MnFe3B4 in Pm, (001) surface, ending in Fe over B, B, Fe and Mn; r²SCAN; electron work function 3.82 eV
hexagonal Hf3Al3C5 in P6_3/mmc, (0001) surface plane, AlC termination above Al; r²SCAN; electron work function 4.30 eV
hexagonal Ca2RhAl3 in P6_3/mmc, (10-10) surface plane, Ca2Al termination above 2 Al; r²SCAN; electron work function 2.90 eV
tetragonal La4ZnIn3 in P4/mmm, (001) surface plane, In termination above La, In, La and Zn; r²SCAN; electron work function 3.96 eV
tetragonal uranium diarsenide (UAs2) in P4/nmm, (100) surface plane, UAs2 termination above UAs2; r²SCAN; electron work function 4.14 eV
orthorhombic CaMg2Au in Cmcm, (001) surface plane, Mg termination above CaAu; r²SCAN; electron work function 3.29 eV
tetragonal Zr5Ni4Al in P4/m, (100) surface plane, a half-occupied layer of Zr termination above Ni; r²SCAN; electron work function 3.93 eV
PtSn4-type IrSn4, (010) surface plane, 2 Sn termination above Ir; r²SCAN; electron work function 4.46 eV
orthorhombic Ca3As4 in Fdd2, (101) surface plane, As termination above As and 2 Ca; r²SCAN+rVV10; electron work function 3.87 eV
half-Heusler MgNiBi in F-43m, (111) surface, ending in Mg over Ni; r²SCAN; electron work function 3.07 eV
Cr3CAs in Cmcm, (130) surface, ending in As over 3 Cr; r²SCAN; electron work function 4.50 eV
PdSn in Pnma, (100) surface, ending in Sn over Pd; r²SCAN; electron work function 4.43 eV
tetragonal Ba4CaMg in P4/mmm, (001) surface plane, Ba termination above Mg; r²SCAN; electron work function 2.45 eV
tetragonal Pr9Ga4 in I4/m, (110) surface plane, Pr termination above Pr and Ga; r²SCAN; electron work function 2.53 eV
LaCu13 in Fm-3c, (111) surface, ending in half a plane of La over 3 Cu; r²SCAN; electron work function 3.77 eV
hexagonal YCo5 in P6/mmm, (10-11) surface plane, a half-occupied layer of Co termination above Co and YCo2; r²SCAN; electron work function 4.03 eV